When MgCo5MnO12 in P1 is calculated with r2SCAN+U+rVV10, the Curie Weiss temperature is -27 K. We ran r2SCAN on MgNi4Ag in F-43m and found that its formation energy is -0.01 eV per atom. We ran HSE06 on C16H28Cl2F6P2Pd in P-1 and found that its calculated least direct gap is 4.02 eV and its calculated band gap with spin-orbit coupling is 3.96 eV. We ran r2SCAN+U on Na2Li2NpO4 in C2/m and found that its mean Bader basin volume (Na) is 9.3 Å³, its mean Bader basin volume (Li) is 3.2 Å³, its mean Bader basin volume (Np) is 16.5 Å³ and its mean Bader basin volume (O) is 19.3 Å³. When NaPdH3 in Pm-3m is calculated with r2SCAN, the wavelength (dip in reflectance) is 690 nm and the reflectance (dip in reflectance) is 54 %. We ran r2SCAN on SrZnOSe in P63mc and found that its hole mass (in the ab plane) is 0.72 m_e and its hole mass (along c) is 2.8 m_e. We ran r2SCAN+rVV10 on GaIBr in P1 and found that its formation energy is -0.66 eV per atom. When TiSb (titanium monoantimonide) in P63/mmc is calculated with r2SCAN, the mean Bader basin volume (Ti) is 11.9 Å³ and the mean Bader basin volume (Sb) is 31.7 Å³. We ran r2SCAN+rVV10 on Li2(N2H4)(BH4)2 in P212121 and found that its bulk modulus is 16 GPa. We ran r2SCAN+rVV10 on Y6RhTe2 in P-62m and found that its states at the Fermi level is 0.78 per eV per atom. We ran r2SCAN on V6Ga2C in I4/mmm and found that its field gradient Vzz (Ga) is 0.44 ×10²¹ V/m², its field gradient's asymmetry (Ga) is 0.00, its quadrupole coupling size (Ga) is 1.82 MHz, its highest NQR line (Ga) is 0.912 MHz, its field gradient Vzz (C) is -0.88 ×10²¹ V/m² and its field gradient's asymmetry (C) is 0.00. When Fr5ReO6 in C2/m is calculated with r2SCAN, the distance to the next valence band is 0.01 eV. When Gd3Bi2O8 in Cm is calculated with r2SCAN shifted to the HSE06 gap, the refractive index at long wavelengths is 3.06, the electronic permittivity is 9.37, the refractive index at 589 nm is 2.09, the birefringence at long wavelengths is 1.775, the birefringence at 589 nm is 0.651 and the onset of direct absorption at 1 per μm is 0.82 eV. When CaIrO3 in R-3c is calculated with r2SCAN, the states at Fermi level with spin-orbit coupling is 0.24 per eV per atom and the cohesive energy with spin-orbit coupling is 5.25 eV/atom. When C16H18Cu3N2O18P4 in P-1 is calculated with r2SCAN+rVV10, the shear modulus is 14.7 GPa, the Young's modulus is 37.8 GPa, the Poisson ratio is 0.28, the density is 2.36 g/cm³, the hydrostatic bulk modulus is 22.0 GPa and the universal anisotropy index is 7.2. When C24H30Fe4O14 in P-1 is calculated with r2SCAN+rVV10, the elastic constant (C24) is -2.5 GPa, the elastic constant (C25) is 0.4 GPa, the elastic constant (C26) is 15.2 GPa, the elastic constant (C34) is 0.3 GPa, the elastic constant (C35) is 10.7 GPa and the elastic constant (C36) is 3.0 GPa.